| compound | symmetry | system | method | remark | result |
|---|---|---|---|---|---|
| L12 Pt3Cr | Pm-3m, no. 221 | - | PBEsol+DMFT | - | largest long-lived d-shell local moment in the paramagnetic state 3.363 μB; max. instantaneous d moment 3.645 μB |
| Mn2Sr2O5 | Pbam, no. 55 | Ti_Mn, site fraction 1/8 | PBEsol+DMFT | not the ground state | largest long-lived d-shell local moment in the paramagnetic state 4.601 μB; max. instantaneous d moment 4.645 μB |
| RuCoNi2 | P-6m2 | (11-20) surface, 3.8 Å film | PBEsol+DMFT | - | largest long-lived d-shell local moment in the paramagnetic state 1.604 μB; max. instantaneous d moment 1.869 μB; quasiparticle mass enhancement 4.296 |
| Fe3Te4 | R-3, no. 148 | Cl_Te (3-fold site), site fraction 1/16 | PBEsol+DMFT | - | largest long-lived d-shell local moment in the paramagnetic state 2.095 μB; max. instantaneous d moment 2.530 μB |
| MnCd4Se4Te | I-4, no. 82 | As_Te, site fraction 1/4 | PBEsol+DMFT | - | largest long-lived d-shell local moment in the paramagnetic state 4.780 μB; max. instantaneous d moment 4.804 μB |
| BiPdS | P213, no. 198 | - | PBEsol+DMFT | - | largest long-lived d-shell local moment in the paramagnetic state 0.027 μB; max. instantaneous d moment 0.803 μB |
| Rh6MnTa | P4/mmm, no. 123 | - | PBEsol+DMFT | - | largest long-lived d-shell local moment in the paramagnetic state 3.653 μB; max. instantaneous d moment 3.818 μB |
| diiron silicide (Fe2Si) | P4/mmm, no. 123 | - | PBEsol+DMFT | - | largest long-lived d-shell local moment in the paramagnetic state 2.237 μB; max. instantaneous d moment 2.558 μB |
| magnesium boronitride (Mg3BN3) | P63/mmc, no. 194 | Nb_Mg (3-fold site), site fraction 1/24 | PBEsol+DMFT | - | largest long-lived d-shell local moment in the paramagnetic state 1.665 μB; max. instantaneous d moment 2.081 μB |
| dinickel silicide (Ni2Si) | Pmmn, no. 59 | - | PBEsol+DMFT | - | largest long-lived d-shell local moment in the paramagnetic state 0.048 μB; max. instantaneous d moment 0.978 μB; quasiparticle mass enhancement 1.252 |
| L12 GaFe3 | - | W_Ga, site fraction 1/8 | PBEsol+DMFT | - | largest long-lived d-shell local moment in the paramagnetic state 1.788 μB; max. instantaneous d moment 2.322 μB |
| Mn2Li4Br7Cl | Imm2, no. 44 | far configuration | PBEsol+DMFT | - | largest long-lived d-shell local moment in the paramagnetic state 4.871 μB; max. instantaneous d moment 4.883 μB |